Cd4S5SeSn4Te2 (space group I4mm, #107) by SevenNet-l3i5 (machine-learned potential) -> ΔHf -0.40 eV per atom
MnFe3PtNi3 (space group Imm2) by DFT-PBEsol -> magnetic moment per atom 1.52 μB per atom
Al3Pt2 (space group P-3m1, #164), Zn_{Al} center (11-fold site), 1/27 substitution by MACE-MPA-0 (machine-learned potential) -> ΔE_sub 0.86 eV
PtTe (space group R-3m, #166), Ru_{Pt} center, 1/14 substitution by r²SCAN+rVV10 -> density of states within about 0.4 eV of the Fermi energy 0.478 states/eV per atom